rev-vdW-DF2 gives a sheet of ordered Al$_{0.25}$In$_{0.75}$Se an ionization potential of 5.52 eV. PBEsol+D3(BJ) gives the (010) surface of LiBC5 (space group Amm2) (11.5 Å film) an ionization potential of 5.05 eV. DFT-PBEsol predicts that a sheet of InSbSe$_2$Te (remark: doubtful) has an ionization potential of 5.64 eV. DFT (LDA) gives the (11$\bar{2}$0) facet of trigonal Ge$_5$Si (space group P3m1) (H-capped slab of thickness 4.0 Å) an ionization potential of 5.07 eV.